Computed values

## an O vacancy near the interface of SiO2 on Si(001) (model 3), 5.7 Å into the amorphous SiO2 from interface 1, total charge 0, reaction: Si-Si + NH3 → Si-NH2 + H-Si
HISS + transition-state theory with a kT/h prefactor results
remark: one path at one site in one model; an end point may not be fully relaxed; may include a change elsewhere in the stack; not checked against measurements
log10 of the ZPE-corrected forward rate constant in s⁻¹ at 125 °C: 3.0
log10 of the ZPE-corrected forward rate constant in s⁻¹ at 400 °C: 7.3
log10 of the reverse-reaction rate per second with zero-point vibrational energy correction, 125 °C: -18.9
log10 of the reverse-reaction rate per second with zero-point vibrational energy correction, 400 °C: -5.7

## dangling bond of a carbon antisite (top-layer silicon site, bonded to three carbon atoms) near the polar-face 4H-SiC–SiO₂ interface of model 4, 0.9 Å into the 4H-SiC from interface 1, the Si face, (0001), of 4H-SiC against SiO2, total charge 0, reaction: C-H + NH3 → C-NH2 + H2
r2SCAN + transition-state theory with a kT/h prefactor results
remark: one path at one site in one model; the bonds that change differ from those named; not checked against measurements
log10 of the ZPE-corrected forward rate constant in s⁻¹ at 125 °C: -31.2
log10 of the ZPE-corrected forward rate constant in s⁻¹ at 400 °C: -13.0
log10 of the reverse-reaction rate per second with zero-point vibrational energy correction, 125 °C: -23.3
log10 of the reverse-reaction rate per second with zero-point vibrational energy correction, 400 °C: -8.3